Simulation summary

compound & system & functional & remark & ²⁹Si HFC Axx (principal value of smallest magnitude) [MHz] & middle principal silicon-29 HFC value by magnitude [MHz] & largest-magnitude principal component of A(²⁹Si) [MHz] \\
\hline
4H-silicon carbide & Al atom occupying a Si lattice site neighboring a vanadium atom occupying a Si lattice site, 4H polytype, charge -1, spin 1/2, on the hexagonal site of Si and the quasi-cubic site of Si, about Cs symmetry, nucleus: Si with 4 C at 1.86 to 1.89 Å, 3.1 Å from the atom with the most spin, mean of 4 alike & HSE06 & the isotropic part lacks core polarization & -24.4 & -24.8 & -29.3 \\